First-principles data

## CuO2 (space group R-3m), sheet, 2 layers
rev-vdW-DF2 results
WF: 7.86 eV

## Sc2ZnO4 spinel, In on the Zn site, 1 in 4
DFT (r2SCAN) results
a: 8.812 angstrom
⟨dNN⟩ (dopant site, 4-fold coordination): 2.159 angstrom
lattice volume change on a per-atom basis: 2.962 %

## cubic MnPd2In (space group Fm-3m, No. 225), (110) surface plane, 4.5 Å film
DFT-PBEsol results
surface energy γ: 1.31 J/m^2

## tetragonal PtNiCu2 (space group I4/mmm, No. 139), Mn on the Ni site, 1 in 8
PET-OMat-S (machine-learned potential) results
substitution energy E_sub: -0.57 eV

## tetragonal InAlPAs (space group P-4m2, No. 115), Cd on the Al site, 12.5% Cd
DFT (r2SCAN) results
a: 4.089 angstrom
unit-cell edge length c: 11.72 angstrom
⟨dNN⟩ (dopant site, 4-fold coordination): 2.587 angstrom
lattice volume change on a per-atom basis: 1.270 %

## cubic Ni2B (space group Fm-3m, No. 225), (311) surface plane, 8.7 Å film
DFT-PBEsol results
surface energy γ: 2.82 J/m^2

## orthorhombic NiO2F (space group C2221, No. 20)
DFT (r2SCAN) results
lowest zone-center optical phonon frequency (negative if imaginary): 147.0 cm⁻¹

## triclinic Cs2SnHg2Te4 (space group P-1, No. 2), neutral Hg-on-Sn antisite defect, 36-atom cell, from the pure elements
DFT (LDA) results
remark: doubtful: it includes the strain energy of another functional's geometry
formation enthalpy: 0.69 eV

## orthorhombic Hg3STe2 (space group Cmc21, No. 36), (100) surface plane, 13.4 Å film
DFT (r2SCAN) results
conduction band minimum below the vacuum level: 4.56 eV

## monoclinic SrTeO4 (space group P2/c, No. 13), (001) surface plane, 10.6 Å film
HISS+SOC results
conduction band minimum below the vacuum level: 3.09 eV

## NbMo2ReS8 (space group Pmm2), neutral Mo interstitial, 24-atom cell, from the pure elements
r2SCAN+D3(BJ) results
remark: doubtful: the cells may differ in a second way, such as a distortion that only some of them made, so their differences needn't come from the stated change
formation enthalpy: 0.28 eV

## rhombohedral La2Pd6Al (space group R-3m, No. 166)
DFT-PBEsol results
N(E) within ~0.2 eV of EF: 0.335 states/eV per atom

## tetragonal TaCo8 (space group I4/mmm, No. 139), (110) surface plane, 10.6 Å film
EAM (force field) results
surface energy γ: 1.89 J/m^2

## tetragonal Pd6ZnSi (space group I4/mmm, No. 139), (100) surface plane, 6.1 Å film
HSE03 results
calculated band gap Eg: 0.00 eV

## monoclinic Sn3Si3Ge8 (space group Cm, No. 8)
DFT-PBEsol results
volume per atom: 24.5 A^3/atom

## rhombohedral Ba3Sc4O9 (space group R-3m, No. 166)
hybrid DFT (HSE06) results
volume per atom: 14.4 A^3/atom